Calculated properties

formula, space group, system, theory, remark, result
"aqueous cleavage of the Ge-Ge bond of Ge(OH)2-Ge on an edge of a ten-atom cage cut from germanium and capped with H, as on a (100) face (a cluster model of germanium) by HF", -, "3 additional explicit water molecules, 1 M etchant, associative mechanism", ωB97M-V/C-PCM//B3LYP-D4, this method missed its lab check, "complexation free energy at 25 °C (reactant complex minus separated reactants) 13.9 kJ mol⁻¹; ΔG‡(TS1) relative to separated reactants (Ge–F formation + 2 H transfers, 25 °C) 73.5 kJ mol⁻¹; free energy of intermediate 1 (adduct) at 25 °C with respect to the separated reactants 74.2 kJ mol⁻¹; ΔG(TS2, Ge–Ge cleavage) vs. separated reactants at 25 °C 126.3 kJ mol⁻¹; ΔG of the second intermediate vs. separated reactants (bond broken, new group bound to the center, 25 °C) 119.3 kJ mol⁻¹; ΔG(INT3) vs. separated reactants (bond broken, new group on the center, 25 °C) 127.9 kJ mol⁻¹"
disilicon dinitride oxide, Cmc2₁, "point defect V_O, spin-polarized, total moment 1 μB at charge state +1 and 0 μB at charge state 0", HISS, one charge is never the lowest (negative U); such values missed their lab check, emission FWHM at 0 K for electron capture in charge state +1 0.72 eV
β-trisilicon tetranitride, -, "Hᵢ–Ti_Si complex, charge -1, Cs symmetry, local vibrational mode: the 5th highest of 8, mostly of atoms other than the defect's H", r2SCAN, may lie within the host's longitudinal optical band, harmonic vibrational frequency 1148 cm^-1
substitutional As at a site 2.1 Å below the Ru(0001) surface, -, -, RPBE on rescaled rev-vdW-DF2 geometries, the same calculation in rev-vdW-DF2 missed its lab check on pure metals, "reaction energy of As-for-Ru substitution by AsH₃ gas, with 3/2 H₂(g) and solid Ru as by-products 0.38 eV; energy of the impurity at this site relative to the same kind of site 4.2 Å deep (negative means more stable here) -0.10 eV"